crystal, symmetry, case, method, remark, result, experimental value
Cu1 S2 Zn1, "P3m1, no. 156", "Ag atom occupying a Cu lattice site, under +2% of biaxial strain in the (0001) plane, 1 in 9", PET-OMat-S (machine-learned potential), -, substitution energy E_sub 0.5 eV, -
ordered Ge0.5Si0.5O2, "P-421m, no. 113", "Sb atom occupying a Si lattice site, 1 in 4", GGA-PBE, doubtful, substitution energy E_sub 5.7 eV, -
zinc blende gallium bismuthide(110) surface, "F-43m, no. 216", 6.8 Å film, GGA-PBE, -, average DOS within approximately ±0.2 eV of the Fermi level 0.137 states/eV per atom, -
Cd1 Sb2 Sn1(11-20) surface, "R3m, no. 160", 9.4 Å film, GGA-PBE, -, mean NN distance 2.817 Å; distance between the top and bottom atomic planes of the slab 8.142 Å; min. internuclear distance 2.762 Å, -
SiSn, R3m, "neutral Sn vacancy (next to 1 Si and 3 Sn), 32-atom cell, Si-rich", GGA-PBEsol, doubtful: it includes the strain energy of another functional's geometry, energy of formation 1.6 eV, -
zinc blende cadmium selenide, "F-43m, no. 216", -, GGA-PBE, -, unit cell dimension a 6.201 Å; D_calc 5.331 g/cm3; mean NN distance 2.685 Å; Cd–neighbour distance averaged over the 4 closest atoms 2.685 Å, "a = 6.05 Å (β (cubic)), density 5.74 g/cm³ (zincblende, 300 K)"
α-zirconium(10-11) surface, "P63/mmc, no. 194", 9.9 Å film, r²SCAN, -, average DOS within approximately ±0.2 eV of the Fermi level 1.412 states/eV per atom, -
Ca2 Mg1 O8 P2, "R-3m, no. 166", -, GGA-PBEsol, -, static k value 31, -